First-principles data

trigonal ordered Cd0.75Hg0.25Se0.5Te0.5 in No. 156
functional: DFT-r2SCAN
cell volume per atom: 32.0 Å3/atom

tetragonal Al4Fe5Si in No. 123, +3% (110) biaxial strain
functional: DFT-PBEsol
cell volume per atom: 11.7 Å3/atom